[WC] Pd3Ni3GeSi2 [P-6]: DOS within ~0.2 eV of EF = 0.269 states/eV per atom
[PBE] TiTaGe2 [Pmm2], -2% biaxial strain in the (100) plane: DOS within ~0.2 eV of EF = 0.486 states/eV per atom, mean Fermi speed = 5.335 10⁵ m/s
[PBEsol] tetragonal Ag2LaLi [No. 123], +0.8% [110] uniaxial strain: DOS within ~0.2 eV of EF = 0.637 states/eV per atom, mean Fermi speed = 5.252 10⁵ m/s
[revTPSS] tetragonal BaCaO4V [No. 107], keeping the SrCaVO4 lattice: DOS within ~0.2 eV of EF = 0.311 states/eV per atom, spin polarisation in the vicinity of the Fermi level = 84.17 %, largest atomic spin magnetic moment = 0.764 Bohr magnetons
[PBE] trigonal C2Mo3N2Nb [No. 156], +3.6% (0001) biaxial strain: DOS within ~0.2 eV of EF = 0.310 states/eV per atom, energy relative to the unstrained structure = 52.20 meV/atom, mean in-plane stress σ∥ (positive = tensile) = 20.63 GPa
[WC] cubic Ga3N4Sb [No. 215]: DOS within ~0.2 eV of EF = 0.264 states/eV per atom
[LAK] monoclinic Mo2N4WZr [No. 10], ε = +3% along [010], all other strain components zero: DOS within ~0.2 eV of EF = 0.459 states/eV per atom
[PW91] η2-AlCu [No. 12]: DOS within ~0.2 eV of EF = 0.198 states/eV per atom
[PBE] Mo2N [R-3m], +2.25% shear strain between [0001] and [1-100]: DOS within ~0.2 eV of EF = 0.559 states/eV per atom, mean Fermi speed = 4.196 10⁵ m/s
[GFN1-xTB (tight binding)] hexagonal BN [No. 187], WC-type starting geometry: DOS within ~0.2 eV of EF = 0.332 states/eV per atom, mean Fermi speed = 4.951 10⁵ m/s, ΔE relative to P-6m2 = 2370 meV/atom
[optB86b-vdW] hexagonal Si2V: DOS within ~0.2 eV of EF = 0.563 states/eV per atom
[PBEsol] fluorite-type Al2Cu [Fm-3m]: DOS within ~0.2 eV of EF = 0.279 states/eV per atom, mean Fermi speed = 11.53 10⁵ m/s
[PBEsol] orthorhombic Se5Ta2 [No. 65]: DOS within ~0.2 eV of EF = 0.580 states/eV per atom
[PBE] hexagonal Ag5Ba [No. 191], keeping the BaSn5 lattice: DOS within ~0.2 eV of EF = 0.432 states/eV per atom
[r2SCAN] cubic ordered Mn3Al0.5Ga0.5C [No. 225], +1.6% [111] uniaxial strain: DOS within ~0.2 eV of EF = 0.622 states/eV per atom, spin polarisation in the vicinity of the Fermi level = -19.13 %, largest atomic spin magnetic moment = 2.943 Bohr magnetons
[PBE] WRe [Pm-3m], at 16 GPa: DOS within ~0.2 eV of EF = 0.811 states/eV per atom, mean Fermi speed = 6.446 10⁵ m/s
[PBE] Hf3P2S3 [P-62m]: DOS within ~0.2 eV of EF = 0.144 states/eV per atom
[rev-vdW-DF2] orthorhombic FeMn5Sn2 [No. 38]: DOS within ~0.2 eV of EF = 0.873 states/eV per atom, spin polarisation in the vicinity of the Fermi level = 9.58 %, largest atomic spin magnetic moment = 1.720 Bohr magnetons
[PBEsol] Heusler Fe2SnTi, -1.6% (001) biaxial strain: DOS within ~0.2 eV of EF = 0.257 states/eV per atom, mean Fermi speed = 1.608 10⁵ m/s, energy relative to the unstrained structure = 9.330 meV/atom, mean in-plane stress σ∥ (positive = tensile) = -6.564 GPa
[PBE] rhombohedral Al4NiPt3 [No. 146], +0.5% (0001) biaxial strain: DOS within ~0.2 eV of EF = 0.194 states/eV per atom
[WC] monoclinic Fe3Ni4 [No. 12], -3% (100) biaxial strain, out-of-plane dimension fixed: DOS within ~0.2 eV of EF = 0.913 states/eV per atom, spin polarisation in the vicinity of the Fermi level = -63.41 %, largest atomic spin magnetic moment = 2.635 Bohr magnetons
[PBE] orthorhombic Cr2IP [No. 31]: DOS within ~0.2 eV of EF = 0.673 states/eV per atom, largest atomic spin magnetic moment = 3.082 Bohr magnetons
[PBE] monoclinic CuIn2Sn2 [No. 15], +1% (100) biaxial strain: DOS within ~0.2 eV of EF = 0.418 states/eV per atom
[SCAN] monoclinic N3NbTa5 [No. 8]: DOS within ~0.2 eV of EF = 0.342 states/eV per atom
[r2SCAN] tetragonal AgCsF3 [No. 140], +0.8% (001) biaxial strain: DOS within ~0.2 eV of EF = 0.223 states/eV per atom, energy relative to the unstrained structure = 0.057 meV/atom, mean in-plane stress σ∥ (positive = tensile) = 0.402 GPa
[PBE] rhombohedral Co3FeMnNi3 [No. 166]: DOS within ~0.2 eV of EF = 1.171 states/eV per atom, spin polarisation in the vicinity of the Fermi level = -10.65 %, largest atomic spin magnetic moment = 2.731 Bohr magnetons
[RPBE] GePdNi2Si4 [Pm], on the lattice of PtPdNi2Si4: DOS within ~0.2 eV of EF = 0.403 states/eV per atom
[PBEsol] trigonal Rh3Ru7 [No. 156], +3% (10-10) biaxial strain, out-of-plane dimension fixed: DOS within ~0.2 eV of EF = 1.056 states/eV per atom, energy relative to the unstrained structure = 53.15 meV/atom, mean in-plane stress σ∥ (positive = tensile) = 19.86 GPa
[PBE] tetragonal Ba2O6PbRu [No. 123], +1.2% [100] uniaxial strain (remark: doubtful): DOS within ~0.2 eV of EF = 0.174 states/eV per atom, spin polarisation in the vicinity of the Fermi level = -27.67 %
[revPBE] orthorhombic Hf2YZr [No. 25]: DOS within ~0.2 eV of EF = 0.865 states/eV per atom, mean Fermi speed = 2.686 10⁵ m/s
[WC] tetragonal ordered Hf0.8Zr0.2C [No. 139], +1.5% (001) biaxial strain: DOS within ~0.2 eV of EF = 0.138 states/eV per atom
[PBE] B2 CuZr: DOS within ~0.2 eV of EF = 1.432 states/eV per atom, mean Fermi speed = 2.812 10⁵ m/s, ΔE relative to Cm = 30.23 meV/atom